Simulation summary

orthorhombic Y₂GaSn₂As in Amm2, -2.4% axial strain in the [100] direction by MACE-MPA-0 (machine-learned potential) -> E_strain 3.737 meV atom⁻¹, longitudinal stress in uniaxial tension (+) or compression (−) -2.134 GPa